{"compound": "Hf6CoZn2", "space_group": "P-62m", "system": "Nb substituting for Hf (13-fold site), 16.7% Nb", "method": "HSE06", "density of states within about 0.4 eV of the Fermi level [states/eV per atom]": 0.785}
{"compound": "Ti", "space_group": "P6/mmm", "system": "substitutional Zr atom (Zr(Ti)) (14-fold site), 1 in every 36 substituted", "method": "GGA-PBEsol", "density of states within about 0.4 eV of the Fermi level [states/eV per atom]": 1.166}
{"compound": "cubic Laves phase YbFe2", "space_group": "Fd-3m", "system": "neutral Yb vacancy, 24-atom cell", "method": "GGA-PBEsol", "remark": "doubtful", "density of states within about 0.4 eV of the Fermi level [states/eV per atom]": 3.071}
{"compound": "In6N2P3Sb", "space_group": "Pm", "system": "Se substitutional on P (Se(P)) (site 3 of 3), 1 in every 6 substituted", "method": "LDA", "density of states within about 0.4 eV of the Fermi level [states/eV per atom]": 0.157}
{"compound": "ordered TiTa2.5Nb0.5", "space_group": "I4/mmm", "method": "GGA-PBEsol", "density of states within about 0.4 eV of the Fermi level [states/eV per atom]": 1.477}
{"compound": "NiPtMo6", "space_group": "P4/mmm", "method": "HSE03", "density of states within about 0.4 eV of the Fermi level [states/eV per atom]": 0.732}
{"compound": "Y4La", "space_group": "R-3m", "system": "neutral La vacancy (V(La)), calculated in a cell of 35 atoms", "method": "HSE12s", "density of states within about 0.4 eV of the Fermi level [states/eV per atom]": 1.443}
{"compound": "L12 GaFe3", "system": "W substitutional on Fe (W(Fe)), 1 in every 24 substituted", "method": "AM05", "density of states within about 0.4 eV of the Fermi level [states/eV per atom]": 0.743, "spin polarisation near the Fermi level [%]": -27.73, "net spin moment of the cell [μB]": 49.91, "largest spin moment on one atom [μB]": 2.379}
{"compound": "ZrPdHg2", "space_group": "P4/mmm", "method": "HSE06", "density of states within about 0.4 eV of the Fermi level [states/eV per atom]": 0.652}
{"compound": "ZnPtBa", "space_group": "P6_3/mmc", "system": "neutral Zn-on-Pt antisite defect (Zn(Pt)), calculated in a cell of 36 atoms", "method": "BEEF-vdW", "density of states within about 0.4 eV of the Fermi level [states/eV per atom]": 0.476}
{"compound": "VW3S7Te", "space_group": "P3m1", "system": "Ga substitutional on W (Ga(W)) (site 1 of 3), 1 in every 12 substituted", "method": "r2SCAN+D3(BJ)", "density of states within about 0.4 eV of the Fermi level [states/eV per atom]": 0.205, "spin polarisation near the Fermi level [%]": -14.71, "net spin moment of the cell [μB]": 3.947, "largest spin moment on one atom [μB]": 1.044}
{"compound": "Al3Ag4", "space_group": "R3m", "method": "LDA", "remark": "doubtful", "density of states within about 0.4 eV of the Fermi level [states/eV per atom]": 0.263}
{"compound": "ordered CaCu2Si0.5Ge0.5", "space_group": "P-3m1", "system": "Pd substitutional on Cu (Pd(Cu)) (next to 3 Cu and 3 Si), 1 in every 16 substituted", "method": "HSE06", "density of states within about 0.4 eV of the Fermi level [states/eV per atom]": 0.284}
{"compound": "In2Ag9Sr3", "space_group": "C2/m", "method": "HSE06", "density of states within about 0.4 eV of the Fermi level [states/eV per atom]": 0.369}
{"compound": "Sc4PdGa3", "space_group": "Pmm2", "system": "Nb substituting for Sc (next to 7 Ga), 1 in 16", "method": "r²SCAN", "density of states within about 0.4 eV of the Fermi level [states/eV per atom]": 0.704}
{"compound": "La2SrP", "space_group": "Cm", "system": "neutral P vacancy (V(P)), calculated in a cell of 36 atoms", "method": "HSE06", "density of states within about 0.4 eV of the Fermi level [states/eV per atom]": 1.069}
{"compound": "MnPdTe2", "space_group": "R3m", "method": "LDA", "density of states within about 0.4 eV of the Fermi level [states/eV per atom]": 0.529, "spin polarisation near the Fermi level [%]": 23.59, "largest spin moment on one atom [μB]": 3.764}
{"compound": "RuHfSc4", "space_group": "P4/mmm", "system": "Y substitutional on Sc (Y(Sc)) (13-fold site), 1 in every 16 substituted", "method": "r²SCAN", "density of states within about 0.4 eV of the Fermi level [states/eV per atom]": 0.969}
{"compound": "TaZrSr2O6", "space_group": "P-1", "method": "HSE06", "density of states within about 0.4 eV of the Fermi level [states/eV per atom]": 0.197}
{"compound": "TaNbMoAl9", "space_group": "Fmm2", "system": "Fe substituting for Al (next to 8 Al, 2 Nb and 2 Ta), 1 in 27", "method": "GGA-PBEsol", "density of states within about 0.4 eV of the Fermi level [states/eV per atom]": 0.292, "spin polarisation near the Fermi level [%]": -32.38, "net spin moment of the cell [μB]": 2.285, "largest spin moment on one atom [μB]": 1.926}
{"compound": "IrRu", "space_group": "P-6m2", "system": "Ni substitutional on Ir (Ni(Ir)) (next to 12 Ir), x_Ni = 6.25%", "method": "r²SCAN", "density of states within about 0.4 eV of the Fermi level [states/eV per atom]": 0.933}
{"compound": "CuIrCa2N", "space_group": "P4/mmm", "system": "neutral Cu vacancy (V(Cu)), calculated in a cell of 30 atoms", "method": "r²SCAN", "density of states within about 0.4 eV of the Fermi level [states/eV per atom]": 0.367}
{"compound": "ordered Sn0.6Ge0.1Si0.3", "space_group": "P1", "method": "GGA-PBEsol", "density of states within about 0.4 eV of the Fermi level [states/eV per atom]": 0.164}
{"compound": "Al16Rh7Ti6", "space_group": "Fm-3m", "system": "Ni substitutional on Rh (Ni(Rh)) (site 1 of 2), 1 in every 7 substituted", "method": "HSE06", "density of states within about 0.4 eV of the Fermi level [states/eV per atom]": 0.341}